First-principles data

Formula; Case; Theory; Remark; Binding energy offset of the gallium 2p3/2 photoemission peak from the substrate's own peak [eV]
bare GaN(10-10); "surface Ga atom (bonded to 3 N, and to Cl of the adsorbate; 0.2 Å below the adsorbate-free surface's top heavy atom; one of 2 alike) beside reacted SiHCl3 (split into Cl2HSi (on Ga and N) and Cl (on Ga)), coverage 1.01 per nm²"; HSE06 ΔSCF on r2SCAN+rVV10 geometries; "its lab check passed, but had no case like this; other products may be lower"; 0.49
bare (010)-oriented β-Ga₂O₃ surface; "surface Ga atom (bonded to 3 O, and to I of the adsorbate; 0.2 Å above the adsorbate-free surface's top heavy atom) beside reacted SiH2I2 (split into SiH2 (on O) and 2 × I (on Ga)), θ = 0.73 nm⁻²"; HSE06 ΔSCF on r2SCAN+rVV10 geometries; "its lab check passed, but had no case like this; the surface is metastable, as it has a lower form; other products may be lower"; -0.29